Computed values

trigonal B1 In1 P2 (space group P3m1), (112̄0) face, 3.6-Å-thick slab by LDA => VBM depth below vacuum 5.4 eV
tetragonal As2 In3 Sb1 (space group I4̄m2), (100) face, 8.8-Å-thick slab by r²SCAN => VBM depth below vacuum 4.9 eV
trigonal Mg1 O6 Zn5 (space group P31m), (101̄0) face, 4.9-Å-thick slab by PBEsol+D3 => VBM depth below vacuum 5.9 eV
β-NaFeO2-type MgSiN₂, (100) face, 5.3-Å-thick slab by PBEsol => VBM depth below vacuum 4.9 eV
MoSTe, sheet by PBE (remark: doubtful) => VBM depth below vacuum 5.9 eV
monoclinic Ge1 O4 Sn1 (space group P2₁/c), (010) face, 4.9-Å-thick slab by PBEsol => VBM depth below vacuum 7.6 eV
Ga2 S1 Se1, sheet by r²SCAN (remark: doubtful) => VBM depth below vacuum 6.4 eV
trigonal Ge1 Si3 Sn2 (space group P3m1), (112̄0) face, H-capped slab of thickness 8.2 Å by rev-vdW-DF2 => VBM depth below vacuum 4.7 eV
orthorhombic Hf1 S4 Sn1 (space group Imma), (110) face, 5.1-Å-thick slab by HSE06@PBE => VBM depth below vacuum 6.6 eV
S1 Se1 W1, neutral selenium vacancy in a sheet, 36-atom host supercell by HSE06@PBE (remark: doubtful) => VBM depth below vacuum 5.4 eV
ZrTiO4 (space group I-4m2), (100) surface, 7.7 Å film by HSE06 => VBM depth below vacuum 7.7 eV
orthorhombic Al1 K1 O6 Ti2 (space group Amm2), (110) face, 6.4-Å-thick slab by HSE06 => VBM depth below vacuum 4.6 eV
hexagonal Hf1 O4 Si1 (space group P6₃mc), (101̄0) face, 5.1-Å-thick slab by TPSS => VBM depth below vacuum 7.6 eV
argutite (GeO₂), (100) face, 13.3-Å-thick slab by r²SCAN => VBM depth below vacuum 8.7 eV
rhombohedral Mn1 P1 Se3 (space group R3̄), sheet, 2 monolayers by r²SCAN+rVV10 (remark: not the ground state) => VBM depth below vacuum 5.1 eV
cryolite-type Na₃ScCl₆, (010) face, 14.4-Å-thick slab by RPBE => VBM depth below vacuum 6.7 eV